Calculated properties

crystal  case  functional  remark  result
Mg at the Σ13 (510)[001] symmetric tilt grain boundary in fcc Cu  one solute atom per 0.98 nm²  DFT-PBEsol  only its sign in r2SCAN was checked against measurements  Rice-Wang change in the work of separation per solute atom (negative if embrittling) (solute left where the cleavage finds it) 0.22 eV
interstitial H at the metastable form of the coincidence interface of Si-terminated NiSi2(111) with O-terminated α-quartz SiO2(0001)  one solute atom per 0.88 nm², matched at 7:4 surface cells, rotated by 19.1°, SiO2 strained by 2.4% and 2.4%  RPBE  the same calculation in r2SCAN missed its lab check; an idealized interface, with no sites tried inside the SiO2; the partner has distorted; the clean interface may be only metastable; the fracture surfaces are metastable; the conductor would break within itself first; the bare oxygen-rich face may have a lower form  Rice-Wang change in the work of separation per solute atom (negative if embrittling) (solute on the NiSi2 fracture surface) -0.34 eV
Al3Sc (L12, Cu3Au structure type), Σ5 (310)[001] symmetric tilt GB, Cu on Sc site  one impurity atom per 1.06 nm²  DFT-r2SCAN  not checked against measurements  Rice-Wang change in the work of separation per solute atom (negative if embrittling) (solute left where the cleavage finds it) -0.08 eV; change in the work of separation per area (solute left where the cleavage finds it) -0.01 J/m²; free-surface segregation energy from a substitutional site in bulk Al3Sc (negative if bound) (solute left where the cleavage finds it) -1.09 eV
H in bcc W at the Σ = 3 symmetric tilt boundary, GB plane (111), rotation axis [1-10]  one impurity atom per 0.70 nm²  DFT-r2SCAN  only its sign was checked against measurements  Rice-Wang change in the work of separation per solute atom (negative if embrittling) (solute at its most stable site on either fracture surface) -0.51 eV; change in the work of separation per area (solute at its most stable site on either fracture surface) -0.12 J/m²